Computed values

Task: estimate the r²SCAN result for a neutral Se vacancy (V_Se) in Ag₃SeF₂ (Immm) (30-atom cell, μi = μi(pure element)).
Answer: formation energy E_f 0.88 eV

Q: What does r²SCAN+SOC give for a neutral Mo vacancy (V_Mo) in Sc₂MoGa₅ (I4mm) (32-atom cell, μi = μi(pure element)) (remark: doubtful: it includes the strain energy of another functional's geometry)?
A: The formation energy E_f is 0.90 eV.

Q: What does r²SCAN+D3(BJ) give for a neutral P antisite on the As site (P_As) (site 3 of 4) in InGa₅P₂As₄ (Pmm2) (24-atom cell, μi = μi(pure element)) (remark: doubtful: it includes the strain energy of another functional's geometry)?
A: The formation energy E_f is -0.07 eV.

Q: What does r²SCAN give for a neutral Te vacancy (V_Te) (site 1 of 3) in Pb₇S₃SeTe₃ (Cm) (42-atom cell, μi = μi(pure element))?
A: The formation energy E_f is 2.17 eV.

Q: What does PBEsol give for a neutral Al vacancy (5-fold site) in La3Au8Al3 (P-1) (28-atom cell, from the pure elements)?
A: The formation energy E_f is 1.82 eV.

Q: What does r²SCAN+rVV10 give for a neutral Ni-on-Pd antisite in WPdNi4 (F-43m) (24-atom cell, from the pure elements)?
A: The formation energy E_f is 0.49 eV.

Task: estimate the r²SCAN result for a neutral La vacancy (V_La) (8-fold site) in La₃Sn₄Bi (I4/mcm) (32-atom cell, μi = μi(pure element)).
Answer: formation energy E_f 2.57 eV

Task: estimate the MACE-MPA-0 (machine-learned potential) result for a neutral Sc antisite on the Zn site (Sc_Zn) in Sc₃CuZn₃Si₂ (P31m) (27-atom cell, μi = μi(pure element)).
Answer: formation energy E_f 0.54 eV

Q: What does r²SCAN give for a neutral B interstitial in MgPd2Cu (P4/mmm) (32-atom cell, from the pure elements)?
A: The formation energy E_f is 0.13 eV.

Q: What does SevenNet-0 (machine-learned potential) give for a neutral Co antisite on the Ca site (Co_Ca) in CaLaCo₄ (F-43m) (24-atom cell, μi = μi(pure element))?
A: The formation energy E_f is 0.71 eV.

Q: What does r²SCAN+D3(BJ) give for the neutral Pt self-interstitial (Ptᵢ) in ordered PtSe₁.₆Te₀.₄ (P-3m1) (45-atom cell, μi = μi(pure element))?
A: The formation energy E_f is 1.31 eV.

Task: estimate the vdW-DF-C09 result for a neutral Sn vacancy (V_Sn) in ordered Sn₀.₂₅Si₀.₂₅Ge₀.₅ (P-4m2) (32-atom cell, μi = μi(pure element)) (remark: doubtful: it includes the strain energy of another functional's geometry).
Answer: formation energy E_f 1.35 eV